an Ag₄WO₄(001) slab (I4/mmm, No. 139) (thickness t = 9.7 Å) was studied in revTPSS, where its conduction band minimum below the vacuum level equals 3.8 eV.
Within GGA-PBE, a β-Si₃N₄(0001) slab (thickness t = 4.4 Å) is found to have a conduction band minimum below the vacuum level of 4.6 eV. In the lab, Si3N4 (amorphous) shows an electron affinity of 2 eV.